Calculated properties

Calculations on galena (lead sulfide) in Fm3̄m ((001)-plane biaxial strain: +1%) with PBEsol yield a lowest optical phonon frequency at Γ (imaginary shown as negative) of 50.81 cm^-1.